Calculations on the reaction Ti(HCl)(NH2)CpCl* → Ti(NH2)CpCl* + HCl* on N/Ti-terminated TiN(100) with rev-vdW-DF2 (remark: close to its periodic image, so may depend on the cell's size; a reactant or product has no intact minimum) yield a Ti-Cl distance in the transition state (breaking bond) of 3.68 Å, a magnitude of the transition state's imaginary frequency (rigid slab) of 43 cm-1, a net Bader charge on the adsorbate in the transition state of -0.56 e and a zero-point correction to the forward barrier of 0.03 eV.